DFT results

With PBEsol, we obtain for Hg<sub>4</sub>S<sub>2</sub>SeTe (P-4m2) an average volume per atom of 29 Å^3/atom.
With PBEsol, we obtain for Li<sub>2</sub>CN<sub>2</sub> (I4/mmm) a lowest q = 0 optical phonon frequency ν<sub>opt</sub> (minus sign if imaginary) of 282.7 cm-1, a mean high-frequency relative permittivity of 2.763, an orientationally averaged refractive index in the long-wavelength limit of 1.662 and a double refraction (n<sub>e</sub> − n<sub>o</sub>) of 0.452.